Simulation summary

RPBE on rescaled rev-vdW-DF2 geometries predicts that Ir_Si in NbSi2(10-12) (Si termination, depth 1.9 Å) (remark: the same calculation in rev-vdW-DF2 missed its lab check on pure metals) has a substitution energy of Ir for Si relative to bulk Ir and bulk Si of 0.81 eV and a solute segregation energy (zero at the corresponding site 4.1 Å deep, negative where this site is more stable) of -0.56 eV.
rev-vdW-DF2 gives a single niobium solute atom on a substitutional site 2.5 Å below the (110) surface of copper (remark: this method missed its lab check on pure metals) a substitution energy of Nb for Cu relative to bulk Nb and bulk Cu of 1.02 eV and a solute segregation energy (zero at the corresponding site 3.7 Å deep, negative where this site is more stable) of -0.16 eV.
DFT (r2SCAN) gives Ge on Zr's site in amorphous Ni50Zr50 (mean over sites) (remark: not checked against measurements; a learned potential made the glass; only 2 sites gave a value) a ΔE_sub, reference: bulk Ge, bulk Zr of -0.68 eV.
r²SCAN+rVV10 on rescaled rev-vdW-DF2 geometries gives Si/Ti-terminated Ti5Si3(0001) with one Ti atom 5.1 Å below the surface replaced by Pt (remark: the same calculation in rev-vdW-DF2 missed its lab check on pure metals; the slab may have a lower magnetic state) a substitution energy of Pt for Ti relative to bulk Pt and bulk Ti of 0.44 eV.